First-principles data

According to PET-OMAD-S (machine-learned potential), CsLiS (space group P4/nmm) has an elastic constant C44 of 16.10 GPa, a Voigt-Reuss-Hill Poisson ratio ν_VRH of 0.207, a longitudinal sound velocity v_l (polycrystalline) of 3.353 km/s, a v_t (polycrystal) of 2.039 km/s and a Debye characteristic temperature from elastic data of 229.5 K.

According to LDA, LiLuPdSn (space group F-43m) has an elastic constant C44 of 82.47 GPa, a Voigt-Reuss-Hill Poisson ratio ν_VRH of 0.268, a longitudinal sound velocity v_l (polycrystalline) of 4.322 km/s, a v_t (polycrystal) of 2.432 km/s and a Debye characteristic temperature from elastic data of 312.6 K.

According to SevenNet-l3i5 (machine-learned potential), Ta2CO (space group P-3m1) has an elastic constant C44 of 66.93 GPa, a Voigt-Reuss-Hill Poisson ratio ν_VRH of 0.374, a longitudinal sound velocity v_l (polycrystalline) of 5.823 km/s, a v_t (polycrystal) of 2.614 km/s and a Debye characteristic temperature from elastic data of 391.5 K.

According to MACE-MPA-0 (machine-learned potential), HfMnRu2 (space group P4/mmm) has an elastic constant C44 of 115.7 GPa, a Voigt-Reuss-Hill Poisson ratio ν_VRH of 0.269, a longitudinal sound velocity v_l (polycrystalline) of 5.443 km/s, a v_t (polycrystal) of 3.059 km/s and a Debye characteristic temperature from elastic data of 408.7 K.

According to PET-OMAD-S (machine-learned potential), Ca2HgNAs (space group P4/mmm) has an elastic constant C44 of 41.59 GPa, a Voigt-Reuss-Hill Poisson ratio ν_VRH of 0.243, a longitudinal sound velocity v_l (polycrystalline) of 4.477 km/s, a v_t (polycrystal) of 2.608 km/s and a Debye characteristic temperature from elastic data of 318.3 K.

According to PBEsol, SrTe2 (space group I4/mcm) has an elastic constant C44 of 21.73 GPa, a Voigt-Reuss-Hill Poisson ratio ν_VRH of 0.264, a longitudinal sound velocity v_l (polycrystalline) of 3.370 km/s, a v_t (polycrystal) of 1.909 km/s and a Debye characteristic temperature from elastic data of 196.2 K.

According to PBEsol, CdInAsS (space group R3m) has an elastic constant C44 of 18.81 GPa, a Voigt-Reuss-Hill Poisson ratio ν_VRH of 0.332, a longitudinal sound velocity v_l (polycrystalline) of 4.090 km/s, a v_t (polycrystal) of 2.053 km/s and a Debye characteristic temperature from elastic data of 229.9 K.

According to r²SCAN, SnSi7 (space group R3) has an elastic constant C44 of 67.99 GPa, a Voigt-Reuss-Hill Poisson ratio ν_VRH of 0.191, an empirical Vickers hardness estimate of 9.537 GPa, a longitudinal sound velocity v_l (polycrystalline) of 7.056 km/s, a v_t (polycrystal) of 4.362 km/s and a Debye characteristic temperature from elastic data of 530.2 K.

At the PBEsol level, CaLaInSn (space group F-43m) shows an elastic constant C44 of 38.26 GPa, a Drude plasma energy ħω_p averaged over directions of 4.627 eV, an orientation-averaged ρλ product of 14.45 10⁻¹⁶ Ω m² and a Voigt-Reuss-Hill Poisson ratio ν_VRH of 0.321.

At the Stillinger-Weber (force field) level, HgCd3SeTe3 (space group P3m1) shows an elastic constant C44 of 18.31 GPa, a Voigt-Reuss-Hill Poisson ratio ν_VRH of 0.304, a longitudinal sound velocity v_l (polycrystalline) of 3.349 km/s, a v_t (polycrystal) of 1.777 km/s and a Debye characteristic temperature from elastic data of 185.7 K.

According to PET-OMat-S (machine-learned potential), ZrTaAs2 (space group P-6m2) has an elastic constant C44 of 113.2 GPa, a Voigt-Reuss-Hill Poisson ratio ν_VRH of 0.312, a longitudinal sound velocity v_l (polycrystalline) of 4.817 km/s, a v_t (polycrystal) of 2.516 km/s and a Debye characteristic temperature from elastic data of 311.9 K.

At the PBEsol level, Nb2WMo (space group Fm-3m) shows an elastic constant C44 of 72.60 GPa, a Voigt-Reuss-Hill Poisson ratio ν_VRH of 0.335, a longitudinal sound velocity v_l (polycrystalline) of 5.537 km/s, a v_t (polycrystal) of 2.758 km/s and a Debye characteristic temperature from elastic data of 362.8 K.